First-principles data

orthorhombic zirconium iridium silicide (ZrIr2Si) in Cmcm, (001) slab, t_film = 10.3 Å / vdW-DF (remark: doubtful: it includes the strain energy of another functional's geometry) / surface energy 2.89 J/m²
orthorhombic mercury zinc oxide (Hg2ZnO3) in Cmc21, (100) slab, t_film = 15.8 Å / PBEsol / surface energy 0.47 J/m²
trigonal Co5Pd3 intermetallic in P3m1, (11-20) slab, t_film = 6.5 Å / MACE-MPA-0 (machine-learned potential) / surface energy 1.83 J/m²
Hf2CSe in R3m, (11-20) surface, 6.8 Å film / PET-OMAD-S (machine-learned potential) / surface energy 2.15 J/m²
tetragonal IrNi3 intermetallic in P4/mmm, (110) slab, t_film = 7.3 Å / r2SCAN / surface energy 2.52 J/m²
rhombohedral ordered In0.5GaAl0.5O3 in R-3, (11-20) slab, t_film = 10.3 Å / r2SCAN / surface energy 1.39 J/m²
trigonal TiCdTeO6 in P312, (11-20) slab, t_film = 5.2 Å / MACE-MPA-0+D3(BJ) (machine-learned potential) / surface energy 1.17 J/m²
Hf4ZrC2N3 in I4mm, (110) surface, 6.8 Å film / HISS (remark: doubtful: it includes the strain energy of another functional's geometry) / surface energy 1.70 J/m²
full-Heusler GaCo2V, (110) slab, t_film = 6.0 Å / PBEsol / surface energy 2.27 J/m²
cubic BAs in F-43m, (110) surface, 16.9 Å film / r2SCAN / surface energy 1.61 J/m²
tetragonal ordered W0.625Mo0.375 in P4/mmm, (110) slab, t_film = 8.9 Å / EAM (force field) / surface energy 2.42 J/m²
orthorhombic Co3Ni intermetallic in Pmmn, (100) slab, t_film = 11.9 Å / HSE06 (remark: doubtful: it includes the strain energy of another functional's geometry) / surface energy 1.44 J/m²
orthorhombic niobium palladium silicide (NbPdSi) in Pnma, (010) slab, t_film = 3.7 Å / HSE12s (remark: doubtful: it includes the strain energy of another functional's geometry) / surface energy 2.19 J/m²
tetragonal V4Pt5Au intermetallic in P4/mmm, (110) slab, t_film = 7.6 Å / r2SCAN+SOC (remark: doubtful: it includes the strain energy of another functional's geometry) / surface energy 2.56 J/m²
tetragonal strontium indium phosphide (SrInP) in P4/nmm, (100) slab, t_film = 10.7 Å / PBEsol / surface energy 0.79 J/m²
tetragonal barium yttrium oxide (Ba3Y2O6) in I4/mmm, (101) slab, t_film = 4.3 Å / MACE-MPA-0 (machine-learned potential) / surface energy 0.56 J/m²